Simulation summary

We ran DFT-PBEsol on BaSrPt (space group P4/nmm) and found that its energy of formation is -0.52 eV per atom. We ran MACE-MPA-0 (machine-learned potential) on Ta2Nb3Hg (space group Cmmm) and found that its energy of formation is 0.11 eV per atom. We ran DFT-r2SCAN on Cs2SrClI3 (space group Immm) and found that its energy of formation is -2.13 eV per atom. When Sn7Te (space group Fm-3m) is calculated with DFT-PBEsol, the energy of formation is 0.01 eV per atom. We ran DFT-PBEsol on Tl2PbSe3 (space group C2/m) and found that its energy of formation is -0.33 eV per atom. We ran PBEsol+SOC on PbSnMgSe3 (space group I4mm) (remark: doubtful: it includes the strain energy of another functional's geometry) and found that its energy of formation is -0.66 eV per atom. When C6ClI2N3O6 (space group C2) is calculated with rVV10, the energy of formation is -0.05 eV per atom. We ran DFT (LDA) on GaBiV2O8 (space group P-1) (remark: doubtful: it includes the strain energy of another functional's geometry) and found that its energy of formation is -2.31 eV per atom.